First-principles data

Task: estimate the PET-OMat-S (machine-learned potential) result for Ti₄WNbSi₂C₈ [#6].
Answer: formation energy 0.0 eV per atom

Task: estimate the SCAN result for SnHgS2 [P3m1] (at 2 GPa).
Answer: conduction-band effective mass 0.37 m₀

Q: What does DFT (r2SCAN) give for AuO [#14]?
A: The volume is 15 Å^3/atom.

Task: estimate the vdW-DF-cx result for InLaRb₂O₄ [#10].
Answer: frequency of the lowest Γ-point optical mode (negative values denote imaginary frequencies) 70.03 cm-1

Task: estimate the DFT-PBEsol result for FrRbMnF5 [Pmmm].
Answer: volume 20 Å^3/atom

Q: What does hybrid DFT (HSE06) give for ZnScCsF₆ [#149]?
A: The calculated minimum vertical band gap is 7.944 eV.

Task: estimate the DFT (r2SCAN) result for Cd3Zn2Se3Te2 [Cm].
Answer: minimum distance from Se to its nearest neighbors 2.460 Å and maximum distance from Se to its first-shell neighbors 2.684 Å

Task: estimate the DFT (r2SCAN) result for AlGeTaO₆ [#102] (+1% uniaxial deformation along [001]).
Answer: conduction-band effective mass 0.75 m₀

Task: estimate the LAK result for InMg₇ [#187].
Answer: volume 22 Å^3/atom

Task: estimate the HSE06+D3 result for Ga₇InSe₅S₃ [#156] ((0001) in-plane biaxial strain of -1.5%).
Answer: calculated band gap 2.2 eV

Task: estimate the GAM result for Mn₂₃C₆ [#225] (remark: doubtful).
Answer: total magnetic moment per atom 0.7 μB per atom

Task: estimate the DFT (LDA) result for La₄SbP₂Se [#10].
Answer: density of states within about 0.2 eV of the Fermi energy 0.285 states/eV per atom